Computed values

compound; space group; case; theory; remark; result
Co2Ga2Y; I4/mmm; (100) surface plane, 4.0 Å thick layer; HSE06; doubtful; net magnetic moment μ 0.5 μ_B/atom
NbS8V2W; P3m1; neutral Li_i, supercell size: 36 atoms; r2SCAN+rVV10; -; "near-Fermi-level density of states (DOS, window half-width ≈ 0.4 eV) 0.294 states/eV per atom; electron spin polarization in an energy window around EF -53.66 %; total spin magnetic moment of the cell 7.086 μB; largest local spin magnetic moment μ_spin 0.819 μB"
As8Se3; R-3m; Cl_Se (6-fold site), 1 out of 12; rVV10; -; substitution energy E_sub -0.4 eV
Bi2Mg6N; Fm-3m; (111) surface plane, 10.4 Å thick layer; r2SCAN; -; surface energy σ 0.5 J/m^2
Rh4Ni; I4/m; (101) surface, 9.4 Å film; rev-vdW-DF2; doubtful: it includes the strain energy of another functional's geometry; surface energy σ 2.8 J/m^2
La2LuO6Sc; P3m1; (11-20) surface plane, 7.4 Å thick layer; PBEsol; -; calculated VBM–CBM gap 3.0 eV
Co2Ge2Y; Cmme; Al_Co (5-fold site), 1 out of 12; r2SCAN; -; "unit cell dimension a 5.699 Å; unit-cell edge length b 5.697 Å; cell length c 9.699 Å; average nearest-neighbor distance at the 5-coordinate dopant site 2.525 Å; volume change per atom 1.865 %"
FeIr2; P-3m1; -; HSE06; -; calculated VBM–CBM gap 0.0 eV
ordered Mo0.5W0.5O3; P4mm; -; WC; -; ΔHf -2.1 eV atom⁻¹
CaPtRuSi2; I-4m2; neutral Ca_i, supercell size: 25 atoms; optB88-vdW; -; near-Fermi-level density of states (DOS, window half-width ≈ 0.4 eV) 0.346 states/eV per atom
Hg3Se2Te; P31m; -; PBEsol; -; ΔHf -0.2 eV atom⁻¹
RhPt2B; Pmmn; neutral Pt-on-Rh antisite, 32-atom cell; BEEF-vdW; -; near-Fermi-level density of states (DOS, window half-width ≈ 0.4 eV) 0.665 states/eV per atom